When Sn-for-Pd substitution in amorphous Pd80Si20 (average over sites) is calculated with PBEsol on r²SCAN geometries (remark: not checked against measurements; a learned potential made the glass), the E_f of the substitutional defect relative to bulk Sn and bulk Pd is -0.15 eV.
We ran r²SCAN on Ru at the W Σ3 (111) symmetric tilt GB with [1-10] tilt axis (bcc) (W substitutional site, 2.9 Å off the boundary plane, 1 solute/0.70 nm²) (remark: this method missed its lab check) and found that its segregation energy from substitutional solution in bulk tungsten (negative when the solute is bound) is -0.34 eV.
We ran r²SCAN on O migration by the interstitial mechanism in VC (Fm-3m) (at rest O takes a site of C and pushes that atom out, at the highest saddle for diffusion in three dimensions, O next to 4 C and 4 V) (remark: run without spin, though r2SCAN would give the crystal moments; rough, from a coarse k-mesh) and found that its V_rel is 10.8 Å^3.
When W((CH3)3CN)2(N(CH3)2)2 adsorbed on Si-terminated tetragonal WSi2(112) is calculated with rev-vdW-DF2, the shortest interfacial W–Si bond, adsorbate W to surface Si is 2.80 angstrom and the longest C-C bond length in the adsorbate is 1.54 angstrom.
We ran CCSD(T) with measured sublimation enthalpies on the reaction Ru(CH2CHCHCH2)(PhEt)(g) + 32/3 O3(g) → Ru(s) + 12 CO2(g) + 8 H2O(g) (PhEt: ethylbenzene) and found that its reaction enthalpy ΔH at T = 298 K is -87.36 eV.
When Li on Ga's site next to Mn on Ga's site in wurtzite GaN (P63mc) (charge -2, spin 2, about Cs symmetry, nucleus: Ga with 4 N at 1.93 to 1.96 Å, 3.23 Å from the atom with the most spin, mean of 2 alike) is calculated with PBEsol on HSE06 geometries (remark: the isotropic part lacks core polarization), the Fermi contact term for ⁶⁹Ga is 16.7 MHz and the dipolar hyperfine coupling T(⁶⁹Ga) (A∥ = A_iso + 2T) is 0.76 MHz.
When a pair made of Mg incorporated on the Si sublattice and Ge incorporated on the Si sublattice in β-silicon nitride (charge -1, spin 1/2, about Cs symmetry, nucleus: N with 1 Si at 1.73 Å, 1 Ge at 1.82 Å and 1 Mg at 2.00 Å, with the most spin) is calculated with HSE, the isotropic part of the nitrogen-14 hyperfine tensor is 25.4 MHz, the nitrogen-14 anisotropic hyperfine parameter (A∥ − a)/2 is 37.0 MHz, the net unpaired spin inside the atomic Voronoi polyhedron is 0.766 electrons, the spin-up minus spin-down s occupation in the atom's PAW sphere is 0.019 electrons and the net p-electron spin within the atom's projector augmented-wave sphere is 0.505 electrons.
When AlAs (F-43m) at a substitutional Te doping level of 6.8×10²⁰ cm⁻³ (As-site dopant fraction x = 3.12%) (periodic dopants in charge state q = 0, undoped lattice parameters from r2SCAN, w/o SOC) is calculated with TASK on r²SCAN geometries (remark: the same calculation in HSE06 missed its lab check), the theoretical bandgap shift of the undoped host with the same number of added electrons and a uniform compensating background is -0.054 eV, the optical mass m_opt with the donors replaced by host atoms and jellium at the same free-electron count is 0.383 mₑ and the unscreened plasma energy ħω_p of the undoped host at the same electron density in jellium is 1.57 eV.
We ran r²SCAN + harmonic transition-state theory on diffusion of interstitial S in ditantalum nitride (P-31m) (in its stable configuration S displaces N and occupies its site, in the direction of fastest diffusion, which lies in the (001) plane) (remark: not checked against measurements; the lowest interstitial has a host atom off its site, which may take a high barrier to reach; in the undisturbed crystal it would dissolve less, bind to vacancies more strongly and perhaps move faster; one saddle of the network is mostly a move of host atoms, with an assumed prefactor; most of the impurity would be trapped at vacancies, so a measured diffusivity would be lower; reaching this path from the most stable site may cost more) and found that its base-10 logarithm of the diffusivity D (m²/s) at 100 °C is -29.5, its base-10 logarithm of the diffusivity D (m²/s) at 400 °C is -19.1, its base-10 logarithm of the diffusivity D (m²/s) at 800 °C is -14.4, its activation energy for diffusion from the Arrhenius slope at 400 °C is 1.71 eV and its log₁₀ of the diffusivity prefactor in m²/s at 400 °C is -6.4.
We ran r²SCAN+rVV10 on the band of the Si-Cl stretch of Cl bonded to Si (mixed with the motion of the slab's own bonds; one mode per cell) at the reacting site after the step SiCl4(g) → SiCl3* + Cl* (at two bonded surface atoms (bare Si and bare Si)) on otherwise H-terminated Si(110) (simulation cell of 1.3 nm²) (remark: not checked against measurements; the product may have lower forms) and found that its out-of-plane IR intensity per cell is 0.0 km/mol.
When an O atom (bonded to 1 Ga and 2 Zn; 3.07 Å from the defect) at interstitial H (charge +1; as a hydroxyl; nearest metals Ga at 2.3 Å, Zn at 2.3 Å, Ga at 2.6 Å, Ga at 2.7 Å and Ga at 2.8 Å) in amorphous Ga-Zn oxide (Ga:Zn = 5:1) is calculated with r²SCAN (remark: not checked against measurements; a learned potential made the glass; includes a lasting rearrangement of the glass; without the cell's charged background, about 0.2 eV higher per unit of positive charge; with the core hole its sign may differ), the initial-state ΔBE(O 1s) vs. the O mean in the defect-free film is -0.48 eV and the initial-state O 1s core-level shift (CLS) from the same atom's binding energy in the pristine structure is 0.08 eV.
We ran harmonic transition-state theory on rev-vdW-DF2 on the reaction NH3* + F* → NH2* + HF* on Ni/Si-terminated NiSi(010) (axes b < a < c) (remark: this method missed its lab check on barriers) and found that its log10 k_fwd (s⁻¹ per site, unit coverages) at 200 °C is -1.8, its log10 k_fwd (s⁻¹ per site, unit coverages) at 300 °C is 1.1, its log10 k_fwd (s⁻¹ per site, unit coverages) at 400 °C is 3.3 and its base-10 logarithm of the per-site reverse rate constant in s⁻¹ at 300 °C and unit coverages is 12.5.
When a Ga atom (neighbours O at 1.83, 1.84 and 1.88 Å; H at 1.62 Å; nearest metal Ga at 3.02 Å; 1.62 Å from the defect) at an O vacancy holding one H (charge +1; as H on metal; the missing O was bonded to 1 In and 2 Ga; nearest metals Ga at 1.8 Å, In at 1.9 Å, Ga at 2.8 Å, Ga at 3.3 Å and Ga at 3.4 Å) in amorphous oxide with a metal composition of In:Ga:Zn = 2:3:1 is calculated with r²SCAN ΔSCF (remark: not checked against measurements; a learned potential made the glass; without the cell's charged background, about 0.2 eV higher per unit of positive charge), the gallium 2p core-level binding energy minus its mean value in the film without defects is 0.37 eV.
We ran r²SCAN on an O atom (bonded to 2 In and 1 Ga; 3.71 Å from the defect) at interstitial H (charge +1; as a hydroxyl; nearest metals In at 2.6 Å, Ga at 2.6 Å, In at 2.7 Å, In at 2.8 Å and In at 3.5 Å) in In-Ga-O in the amorphous phase (In:Ga at. ratio 2:1) (remark: such values missed their lab check; a learned potential made the glass) and found that its ¹⁷O QCC (C_Q) is 5.79 MHz and its electric field gradient asymmetry parameter is 0.47.
When HfS2, P-3m1 phase, with 2.08% of S replaced by N (6.2 × 10^20 cm^-3) (neutral dopants periodically arranged in the layered bulk, cell fixed to the undoped r2SCAN+rVV10 one, spin-orbit interaction omitted) is calculated with TASK on r²SCAN+rVV10 geometries (remark: the same calculation in HSE06 missed its lab check), the theoretical host band gap change from the same number of free holes alone (jellium countercharge, no dopant atoms) is 0.026 eV, the Drude effective mass of the pure host with as many valence-band holes on a homogeneous negative background is 0.919 mₑ and the unscreened plasma frequency ħω_p (undoped host, same hole density, compensating jellium) is 0.965 eV.
We ran r²SCAN+rVV10 on an N atom (bonded to 2 N, and to Zr of the surface) of intact adsorbed benzotriazole on OH-terminated m-ZrO2(-111) (4.5 bridging OH nm⁻²) (adsorbed at a surface density of 0.75 × 10¹⁴ per cm²) (remark: at best metastable, as a reacted form is lower; a bond of the surface opens) and found that its shortest N–N bond length is 1.30 angstrom, its length of the longest nitrogen–nitrogen bond is 1.33 angstrom, its adsorbate–surface N–Zr bond length is 2.40 angstrom and its z coordinate relative to the highest non-hydrogen atom of the slab without adsorbate is 1.1 angstrom.
When an ordered monolayer of the thiol C6H5F9S (R-SH → RS* + H*, R = 1H,1H,2H,2H-perfluorohexyl, H* on a surface anion) on bare (001) surface of the monoclinic polymorph of HfO2 (Γ = 3.79 molecules nm⁻², 1/cell) is calculated with BEEF-vdW on rev-vdW-DF2 geometries (remark: this kind of calculation missed its lab check; such changes were mostly too negative; the surface may rebuild to a lower form), the ΔΦ (vacuum level shift, no band bending) is 0.43 eV.
When the adsorbed Ta(CH3)3(NH2)Cl2 species on the N-terminated (10-11) facet of ε-phase TaN is calculated with rev-vdW-DF2 (remark: this method missed its lab check; a bond is so stretched that an adsorbate may be little more than its pieces; a pose with a barely broken bond is lower; some starts fell apart, so it may be short-lived), the E_f [Ta(s)/CH4(g)/HCl(g)/NH3(g)/H2(g) references] is -2.77 eV.
When a vacuum-separated Hf0.5Zr0.5O2 (111) slab containing 2 cation planes and constructed from the non-centrosymmetric orthorhombic structure (space group Pca2_1) (polar c axis, layer-by-layer Hf/Zr ordering, coverage of 4 H2O on each face with 1 H⁺ relocated from the positive to the negative face, both per 45 Å²) is calculated with HSE06 on r²SCAN+rVV10 geometries (remark: not checked against measurements; some molecules are loosely bound and turn easily; sensitive to the arrangement of H), the vacuum level of the positively polarized surface relative to the negatively polarized surface is 0.80 eV.
We ran optB88-vdW on rev-vdW-DF2 geometries on an ordered monolayer of the alcohol C4H10O (R-OH → RO* + ½ H2, R = butyl) on Mo(110) (clean surface) (remark: not checked against measurements; a small difference, which magnifies errors) and found that its energy change per molecule added on taking the packing density from 3.58 to 4.09 per nm² (negative if energy is released) is -1.7 eV and its energy change per molecule added on taking the packing density from 4.09 to 4.77 per nm² (negative if energy is released) is -1.6 eV.
When the etch step (*NH)SiF3 + HCl(g) → *NH2 + SiClF3(g) (HCl breaking the last Si-N back bond) on SiO2(101) surface in the α-cristobalite phase with a silanol number of 4.9 OH/nm² (single silanols) (in-plane cell area of 1.63 nm²) is calculated with HSE06-D3(BJ)//r²SCAN+rVV10 with a ωB97M-V cluster correction (remark: r2SCAN+rVV10 missed its lab check on barriers; a higher saddle may lie on the way; the reference surface relaxed to a lower form; the saddle covers only a later part of the step), the E_a (from the adsorbed state) is 0.24 eV, the barrier height relative to the separated reactants is -0.16 eV and the overall energy barrier (largest increase from any state to a subsequent one, including desorption) is 0.46 eV.
We ran HSE06 on r²SCAN geometries on an O atom (bonded to 3 Ga; to 1 In and 3 Ga without the defect; 3.03 Å from the defect) at an O vacancy holding one H (charge +1; as H on metal; the missing O was bonded to 3 In and 1 Ga; nearest metals In at 2.5 Å, In at 2.5 Å, In at 2.7 Å, Ga at 2.7 Å and In at 3.0 Å) in In-Ga-O in the amorphous phase (In:Ga at. ratio 1:1) (remark: such values missed their lab check; a learned potential made the glass; includes a lasting rearrangement of the glass) and found that its ¹⁷O QCC (C_Q) is 4.75 MHz.
We ran PBEsol on HSE06 geometries on Sb incorporated on the Ga sublattice in monoclinic gallium oxide (charge +1, spin 1/2, on the Ga site with 6 O at a mean 2.00 Å, about Cs symmetry, nucleus: Sb with 6 O at 2.05 to 2.17 Å, part of the defect and with the most spin) (remark: this charge is never the stable one) and found that its ¹²¹Sb nuclear quadrupole coupling constant is -46.3 MHz and its net unpaired spin inside the atomic Voronoi polyhedron is 0.225 electrons.
We ran ωB97M-V/SMD//B3LYP-D4 on the aqueous etch step in which HF2⁻ breaks the Si-O bond of the Si(OH)3-OSi(CH3)3 cluster (a model for a silylated oxide or low-k layer) (microsolvated by 3 extra waters, 1 mol/L etchant, associative route) (remark: this method missed its lab check) and found that its Gibbs free energy barrier at 25 °C (largest rise from the reactants or any preceding minimum) is 83.4 kJ/mol, its log10 of the per-bond transition state theory rate in s⁻¹ at 25 °C in 1 M etchant is -1.8 and its Eyring log(k_2/M⁻¹ s⁻¹) per bond at 25 °C and infinite dilution is -1.8.